Simulation summary

Task: estimate the HSE06 hybrid DFT result for Fᵢ diffusion in α-quartz silicon dioxide (path: the lowest for long-range travel along one line, charge -1) (remark: a rival form or path lies close; not checked against measurements).
Answer: lowest principal value of the migration dipole tensor, P_saddle − ⟨P_ground⟩ with the ground state averaged over its orientations (positive when it dilates the lattice) -6.1 eV, middle eigenvalue of ΔP = P_saddle − ⟨P_ground state⟩, with ⟨ ⟩ the average over orientations (positive for lattice expansion) -4.7 eV and largest principal value of the saddle-point elastic dipole tensor relative to the orientationally averaged ground-state dipole tensor (positive for lattice expansion) 5.1 eV

Task: estimate the r2SCAN meta-GGA result for the Al-O pair (Al_Zn–Oᵢ) in InGaZnO₄ (IGZO) (space group P2/m) (Ga and Zn ordered in rows, charge -1, on the O site with 2 Ga at 1.89 to 1.90 Å and 2 Zn at 1.99 to 2.34 Å, atom: O with 1 Al at 1.76 Å, 1 Ga at 1.79 Å and 1 Zn at 2.04 Å, part of the defect).
Answer: O Bader charge q (ground state) -1.40 e

Q: What does harmonic transition-state theory on RPBE//rev-vdW-DF2 give for the bond scission of adsorbed H₂O that gives OH* and H* on ruthenium (10-15)?
A: The log10 of the rate constant of the forward reaction in s⁻¹ at 200 °C is 6.8, the log10 of the rate constant of the forward reaction in s⁻¹ at 300 °C is 7.7, the log10 of the rate constant of the forward reaction in s⁻¹ at 400 °C is 8.4, the 300 °C reverse rate constant per site at unit coverages, log10(k/s⁻¹) is 0.9 and the common logarithm of the reaction probability per molecule striking the surface from the gas at 300 °C is -4.1.

Q: What does HSE06 hybrid DFT give for C substituting for O (C_O) in baddeleyite-type hafnia (charge +1, spin 1/2, on the O site with 3 Hf at a mean 2.08 Å, about C1 symmetry, nucleus: O with 3 Hf at 2.04 to 2.10 Å, 2.76 Å from the atom with the most spin)?
A: The oxygen-17 hyperfine interaction tensor eigenvalue closest to zero is -6.88 MHz, the oxygen-17 hyperfine interaction tensor eigenvalue with the middle absolute value is -6.96 MHz, the ¹⁷O HFC principal value A_ii (greatest in magnitude) is -20.1 MHz and the core contribution to the ¹⁷O Fermi contact term is 3.40 MHz.